crystal	space group	theory	result
α-Y2Si2O7	P-1	r²SCAN	highest phonon frequency ω_max 1082 cm-1; frequency of the uppermost LO branch as q → 0 1082 cm-1; ⟨ωph⟩ 454 cm-1; ΘD from the first moment of the phonon DOS 870 K; width of the widest forbidden frequency range between phonon bands 92 cm-1; ZPE 84.4 meV atom⁻¹
SrCaGa2N2	P4mm	r²SCAN	highest phonon frequency ω_max 720 cm-1; ⟨ωph⟩ 241 cm-1; ΘD from the first moment of the phonon DOS 462 K; width of the widest forbidden frequency range between phonon bands 173 cm-1; ZPE 44.8 meV atom⁻¹; gravimetric heat capacity at constant volume (298 K) 0.441 J/(g K)
Al2Fe3Si3O12	Cc, #9	r²SCAN+U	highest phonon frequency ω_max 1040 cm-1; ⟨ωph⟩ 465 cm-1; ΘD from the first moment of the phonon DOS 892 K; width of the widest forbidden frequency range between phonon bands 167 cm-1; ZPE 86.5 meV atom⁻¹; gravimetric heat capacity at constant volume (298 K) 0.669 J/(g K)
MgHgZn2S4	I-42m	r²SCAN	highest phonon frequency ω_max 400 cm-1; frequency of the uppermost LO branch as q → 0 400 cm-1; ⟨ωph⟩ 205 cm-1; ΘD from the first moment of the phonon DOS 393 K; width of the widest forbidden frequency range between phonon bands 25 cm-1; ZPE 38.1 meV atom⁻¹
BiMnB2O6	P-1, #2	r²SCAN+U	highest phonon frequency ω_max 1372 cm-1; frequency of the uppermost LO branch as q → 0 1356 cm-1; ⟨ωph⟩ 498 cm-1; ΘD from the first moment of the phonon DOS 956 K; width of the widest forbidden frequency range between phonon bands 207 cm-1; ZPE 92.7 meV atom⁻¹
Zr2CN	P4/mmm, #123	r²SCAN	highest phonon frequency ω_max 658 cm-1; ⟨ωph⟩ 354 cm-1; ΘD from the first moment of the phonon DOS 679 K; width of the widest forbidden frequency range between phonon bands 115 cm-1; ZPE 65.8 meV atom⁻¹; gravimetric heat capacity at constant volume (298 K) 0.369 J/(g K)
Sc3Hf5N8	R-3m	r²SCAN	highest phonon frequency ω_max 566 cm-1; ⟨ωph⟩ 346 cm-1; ΘD from the first moment of the phonon DOS 664 K; width of the widest forbidden frequency range between phonon bands 140 cm-1; ZPE 64.3 meV atom⁻¹; gravimetric heat capacity at constant volume (298 K) 0.272 J/(g K)
LaS3H3	P6_3/m, #176	r²SCAN	highest phonon frequency ω_max 2685 cm-1; ⟨ωph⟩ 596 cm-1; ΘD from the first moment of the phonon DOS 1143 K; width of the widest forbidden frequency range between phonon bands 2168 cm-1; ZPE 110.8 meV atom⁻¹; gravimetric heat capacity at constant volume (298 K) 0.544 J/(g K)
Ba2Ca(BO3)2	C2/m	r²SCAN	highest phonon frequency ω_max 1330 cm-1; frequency of the uppermost LO branch as q → 0 1329 cm-1; ⟨ωph⟩ 443 cm-1; ΘD from the first moment of the phonon DOS 850 K; width of the widest forbidden frequency range between phonon bands 259 cm-1; ZPE 82.4 meV atom⁻¹
β-barium tetraborate	-	r²SCAN	highest phonon frequency ω_max 1348 cm-1; frequency of the uppermost LO branch as q → 0 1348 cm-1; ⟨ωph⟩ 627 cm-1; ΘD from the first moment of the phonon DOS 1203 K; width of the widest forbidden frequency range between phonon bands 0 cm-1; ZPE 116.6 meV atom⁻¹
CuLaBaSe3	Pnma, #62	r²SCAN+rVV10	highest phonon frequency ω_max 216 cm-1; frequency of the uppermost LO branch as q → 0 216 cm-1; ⟨ωph⟩ 118 cm-1; ΘD from the first moment of the phonon DOS 226 K; width of the widest forbidden frequency range between phonon bands 0 cm-1; ZPE 21.9 meV atom⁻¹
SrWN3	P1	r²SCAN	highest phonon frequency ω_max 1014 cm-1; frequency of the uppermost LO branch as q → 0 982 cm-1; ⟨ωph⟩ 380 cm-1; ΘD from the first moment of the phonon DOS 729 K; width of the widest forbidden frequency range between phonon bands 53 cm-1; ZPE 70.7 meV atom⁻¹
TmN	Fm-3m	r²SCAN	highest phonon frequency ω_max 600 cm-1; frequency of the uppermost LO branch as q → 0 559 cm-1; ⟨ωph⟩ 288 cm-1; ΘD from the first moment of the phonon DOS 553 K; width of the widest forbidden frequency range between phonon bands 0 cm-1; ZPE 53.6 meV atom⁻¹
CrCoS2	P-4m2, #115	r²SCAN+rVV10	highest phonon frequency ω_max 379 cm-1; ⟨ωph⟩ 239 cm-1; ΘD from the first moment of the phonon DOS 458 K; width of the widest forbidden frequency range between phonon bands 40 cm-1; ZPE 44.4 meV atom⁻¹; gravimetric heat capacity at constant volume (298 K) 0.503 J/(g K)
ZnCu2SiTeSe3	Cm, #8	r²SCAN	highest phonon frequency ω_max 401 cm-1; frequency of the uppermost LO branch as q → 0 401 cm-1; ⟨ωph⟩ 165 cm-1; ΘD from the first moment of the phonon DOS 316 K; width of the widest forbidden frequency range between phonon bands 146 cm-1; ZPE 30.6 meV atom⁻¹
K2H5F7	P2_1/c, #14	r²SCAN	highest phonon frequency ω_max 3191 cm-1; frequency of the uppermost LO branch as q → 0 3191 cm-1; ⟨ωph⟩ 666 cm-1; ΘD from the first moment of the phonon DOS 1279 K; width of the widest forbidden frequency range between phonon bands 524 cm-1; ZPE 124.0 meV atom⁻¹